Simulation summary

compound	symmetry	system	method	remark	formation energy [eV]
MgZnO₂	P3m1, trigonal	neutral V_Mg (site 3 of 4), 48-atom cell, from the pure elements	MACE-MPA-0+D3(BJ) (machine-learned potential)	-	7.31
2H-molybdenum diselenide	P6₃/mmc, hexagonal	neutral V_Mo, 24-atom cell, Mo-rich	PET-OMat-S+D3(BJ) (machine-learned potential)	-	4.90
germanium carbide	-	neutral V_C in a sheet, 32-atom cell, Ge-rich	PET-OMat-S (machine-learned potential)	-	3.37
magnesium germanium nitride	P3m1, trigonal	neutral V_N (next to 3 Ge and 1 Mg), 36-atom cell, from the pure elements	PBEsol	-	2.60
Mn5Si3-type pentavanadium trisilicide	-	neutral Cᵢ, 32-atom cell, V-rich	r2SCAN	doubtful: it includes the strain energy of another functional's geometry	-2.41
WMo₂ReS₈	Pmm2, orthorhombic	neutral S_Mo (site 1 of 2), 24-atom cell, from the pure elements	rev-vdW-DF2	-	4.48
Li₃Pb	Fm-3m, cubic	neutral V_Pb, 32-atom cell, Pb-rich	PBEsol	-	1.43
W₂MoSi₆	C222, orthorhombic	neutral V_Mo, 36-atom cell, from the pure elements	PBEsol	doubtful: it includes the strain energy of another functional's geometry	2.95
WMo3S4Te4	P3m1	neutral Te vacancy (site 3 of 4), 36-atom cell, from the pure elements	PBEsol	doubtful: it includes the strain energy of another functional's geometry	2.34
Ga₂S₂Te	I4₁md, tetragonal	neutral Ga_Te, 30-atom cell, from the pure elements	PET-OMat-S+D3(BJ) (machine-learned potential)	-	1.92
AlB3P4	P-43m	neutral P interstitial, 32-atom cell, from the pure elements	PBEsol	-	3.17
wurtzite GaN	P63mc	neutral N interstitial, 36-atom cell, N-rich	SevenNet-l3i5+D3(BJ) (machine-learned potential)	-	3.44